At the HSE06 level, CaTcO3 (Pnma) shows a computed minimum direct band gap of 2.63 eV.

At the HSE06 level, MgSe4SnSr (No. 43) shows a computed minimum direct band gap of 2.85 eV, a computed band gap including spin-orbit coupling of 2.75 eV and a computed lowest direct energy gap with spin–orbit effects of 2.75 eV. In the lab, MgSe4SnSr (orthorhombic) shows a band gap of 1.8 eV.

According to HSE06, BiFrSe2 (No. 166) has a computed minimum direct band gap of 1.94 eV, a computed band gap including spin-orbit coupling of 1.05 eV and a computed lowest direct energy gap with spin–orbit effects of 1.34 eV.

According to HSE06, PbPuRb2Se4 (No. 10) has a computed minimum direct band gap of 0.88 eV.